HSE06 with spin-orbit coupling gives wurtzite-derived Zn₃WN₄ an overall proportion of CBM spin polarization along one axis from HSE06 of 84 %, an Eg^dir − Eg (HSE06+SOC) of 0.18 eV, a valence-band-edge valley splitting calculated with HSE06 of 0.000 meV, a relative weight of the Rashba component in the HSE06 conduction-band-edge spin texture of 13 % and a proportion of Rashba-type spin texture at the VB edge calculated with HSE06 of 0.00 %.